Calculated properties

harmonic transition-state theory on r2SCAN+rVV10//rev-vdW-DF2 predicts that the reaction CCHCHC* → CCHCC* + H* on Mo(110) (remark: the same calculation in rev-vdW-DF2 missed its lab check on barriers) has a decadic logarithm of the forward rate coefficient in s⁻¹ at 200 °C of 3.5, a decadic logarithm of the forward rate coefficient in s⁻¹ at 300 °C of 5.1, a decadic logarithm of the forward rate coefficient in s⁻¹ at 400 °C of 6.3 and a log10 of the reverse rate coefficient in s⁻¹ per surface site at 300 °C, for unit coverages of the reacting species of 3.5.

harmonic transition-state theory on RPBE//rev-vdW-DF2 predicts that the reaction cyclo[C(C(C)(CH3))CHCHC(CO)CHCH]* → cyclo[C(C(C)(CH2))CHCHC(CO)CHCH]* + H* on Ru(10-11) has a decadic logarithm of the forward rate coefficient in s⁻¹ at 200 °C of 4.4, a decadic logarithm of the forward rate coefficient in s⁻¹ at 300 °C of 5.9, a decadic logarithm of the forward rate coefficient in s⁻¹ at 400 °C of 6.9 and a log10 of the reverse rate coefficient in s⁻¹ per surface site at 300 °C, for unit coverages of the reacting species of 4.6.